formula	space group	method	remark	net magnetic moment μ [μB/atom]
HfPbSe3	Pnma	r²SCAN+rVV10	-	0.0
ReRbSiN4	P6_3	DFT (r2SCAN)	-	0.0
Cu2Pt4IrRh2	I4mm	DFT (PBEsol)	the magnetic order is undecided	0.0
SnGeSe2	R3m	DFT (r2SCAN)	-	0.0